We ran rev-vdW-DF2//r2SCAN+rVV10 on the reaction Sc* + 3 F* + 3 SiBr4(g) → Sc vacancy + ScBr3(g) + 3 SiFBr3(g) at a top Sc atom (originally bonded to 6 F) on hexacoordinate site on the (100) face of ScF3 (periodic surface cell, 1.62 nm² in area) (remark: r2SCAN+rVV10 missed its lab check on which materials etch; includes a rearrangement of the surface; the vacancy's form may be peculiar to r2SCAN+rVV10) and found that its total reaction energy per atom removed is 3.37 eV.
When the half-cell reaction [TiOF(H2O)4]⁺ + H⁺ + e⁻ → [TiF(OH)(H2O)4]⁺ in water is calculated with r2SCAN-D4/SMD//B3LYP-D4 with no outer waters (remark: the same calculation in ωB97M-V/SMD missed its lab check; the method's mean absolute error on like measurements is 0.26 V), the standard reduction potential on the SHE scale is -0.44 V.
We ran LDA on r2SCAN+rVV10 geometries on an O vacancy at the 180° domain boundary on the (010) plane in polar Pca2₁ HfO2 (with the tetragonal pattern kept and the polar layers in register, at -2% biaxial strain across the polar axis, charge 0, defect at (0.25, 0.75, 0.25) of the non-polar parent's cell, 3-fold O site, one defect per 52 Å² of wall, wall moving with oxygen staying in its cation tetrahedron) (remark: not checked against measurements) and found that its ΔE_barrier for the DW to pass the defect, overall, easier direction is 0.126 eV and its overall DW propagation barrier across the defect site (harder direction) is 0.126 eV.
When the band of the umbrella of CH3 bonded to Si (2 modes per cell) at the reacting site after the step O-H* + SiMe3(OEt) → O-SiMe2(OEt)* + CH4 on SiO2 (amorphous, surface OH: 4.1 nm⁻²) (computational cell 1.5 nm² in area) is calculated with PBEsol (remark: such values missed their lab check in r2SCAN+rVV10; one small patch, and a learned potential made the glass; the product may have lower forms), the intensity-weighted band centre (harmonic) is 1226 1/cm.
When an N atom (bonded to 3 Ga at 1.83 to 1.84 Å; 2.1 Å from the defect's centre; 4.2 Å into the GaN from the interface at the Ga face (0001) of GaN) at a Ga vacancy (charge -3; 3.4 Å into the GaN from the interface at the Ga face (0001) of GaN) in a stack of GaN(0001)–Al2O3 interface structure is calculated with PBEsol ΔSCF on HSE06 geometries (remark: atoms' shifts narrowly missed their lab check; one small model of the interface; the glass has partly ordered; includes a wider rearrangement of the stack), the N 1s core-level shift (CLS) from the mean binding energy inside the GaN in the absence of the defect is -2.32 eV, the initial-state N 1s CLS vs. the mean line of the defect-free GaN interior is -2.39 eV and the screening contribution to the N 1s core-level shift, referenced to the average inside the GaN without the defect is 0.07 eV.
When the reaction Hacac* → acac* + H* on Rh(100) (Hacac: acetylacetone (enol), acac: acetylacetonate) is calculated with r2SCAN+rVV10//rev-vdW-DF2 (remark: the same calculation in rev-vdW-DF2 missed its lab check), the energy barrier for the surface reaction from the adsorbed initial state is 0.96 eV and the TS energy vs. gas-phase reactant is -1.66 eV.
When thermal Ir ALD on Ir(100) with [Ir(hfac)(CO)2] as precursor and O2 as co-reactant (doses: 10 Pa for 2 s then 100 Pa for 10 s, with 5 s purges, hfac: hexafluoroacetylacetonate) is calculated with a mean-field microkinetic model on rev-vdW-DF2 (worse than guessing on published processes) (remark: this model missed its lab check; the model has no sink for the precursor's carbon, so any that stays limits growth; etching; that may be false, as this functional puts deposition too far uphill; the outcome rests on a by-product's vapour pressure, which is very unsure; etching may be this functional's error), the net GPC (Ir, 400 °C) is -6.7 atoms/nm².
When a Ga atom (bonded to 4 O; 3.02 Å from the defect) at interstitial H (charge +1; as a hydroxyl; nearest metals Ga at 2.4 Å, Zn at 2.4 Å, Ga at 3.0 Å, Zn at 3.1 Å and Zn at 3.5 Å) in amorphous Ga-Zn oxide (Ga:Zn = 1:1) is calculated with r²SCAN (remark: such values missed their lab check; a learned potential made the glass; the sign means little, as η is near 1), the ⁷¹Ga C_Q is -12.0 MHz and the η_Q is 0.94.